{"formula": "Ta2Mn3Ge", "sg": "R-3m, no. 166", "case": "Mo substitutional on Ta, 1 out of 8", "xc": "r2SCAN", "density of states within about 0.4 eV of the Fermi energy [states/eV per atom]": 0.749, "spin polarisation of the electronic states near the Fermi level [%]": 13.82, "total spin magnetic moment of the cell [μ_B]": 18.23, "maximum local spin moment [μ_B]": 2.004}
{"formula": "ZrNi2Si2", "sg": "I4/mmm, no. 139", "case": "Ag substitutional on Zr, 1 out of 5", "xc": "r2SCAN", "unit cell dimension a [Å]": 3.764, "c-axis length [Å]": 9.618, "mean dopant-site bond length (CN = 16) [Å]": 2.982, "ΔV_atom/V_atom [%]": 0.481}
{"formula": "MgSnN2", "sg": "Pna21", "case": "(100) surface, 11.8 Å film", "xc": "HISS", "electron affinity χ [eV]": 3.87}
{"formula": "CsClF2", "sg": "Pnnm", "case": "(001) surface, 9.7 Å film", "xc": "PBEsol", "VBM depth below vacuum [eV]": 6.46}
{"formula": "ordered Ba0.25Ca0.75O", "sg": "Pm-3m, no. 221", "xc": "LDA", "E_f [eV per atom]": -3.09}
{"formula": "Ta3Mo3Al2C4", "sg": "P-3m1, no. 164", "case": "neutral Mo vacancy (3-fold site), supercell size: 48 atoms", "xc": "PBEsol", "density of states within about 0.4 eV of the Fermi energy [states/eV per atom]": 0.414}
{"formula": "Ni4Cu3Zn", "sg": "I4/mmm", "case": "(100) surface, 4.0 Å film", "xc": "HISS", "spin polarisation of the electronic states near the Fermi level [%]": -12.68, "maximum local spin moment [μ_B]": 0.969}
{"formula": "Co2NiCu (11-20)", "sg": "R3m, no. 160", "case": "film 4.9 angstroms in thickness", "xc": "SevenNet-0 (machine-learned potential)", "surface energy per unit area [J m-2]": 2.12}
{"formula": "Bi2SOTe", "sg": "I-4m2, no. 119", "xc": "r2SCAN", "Bi2O2Te–Bi2S2Te mixing energy (I4/mmm endmembers as reference) [meV atom⁻¹]": 191.1}
{"formula": "In5GaAs5Sb", "sg": "Cm, no. 8", "case": "S substitutional on As (site 1 of 5), 1 out of 15", "xc": "rev-vdW-DF2", "remark": "doubtful: it includes the strain energy of another functional's geometry", "ΔE_sub [eV]": -0.56}
{"formula": "ordered TaW0.5Mo0.5S4", "sg": "Imm2, no. 44", "xc": "vdW-DF2", "density of states within about 0.4 eV of the Fermi energy [states/eV per atom]": 0.383}
{"formula": "BeCd2SeTe2 (010)", "sg": "Imm2, no. 44", "case": "film 8.5 angstroms in thickness", "xc": "r2SCAN", "electron affinity χ [eV]": 3.61}